DFT results

compound  symmetry  case  functional  remark  overall reaction energy per atom removed [eV]
bulk CuCl2  C2/m  etch reaction CuCl2(s) + CH3COOH(g) → CuCl(CH3COO)(g) + HCl(g)  rev-vdW-DF2//r2SCAN+rVV10  only r2SCAN+rVV10 has a lab check's verdict  1.65